First-principles data

When YAlN2 in P3m1 (+3% biaxial strain in the (0001) plane, other dimensions held) is calculated with PBEsol, the me* is 0.22 mₑ. We ran r2SCAN+D3(BJ) on rutile GeO₂ in P4₂/mnm (external pressure of 6 GPa) and found that its me* is 0.27 mₑ.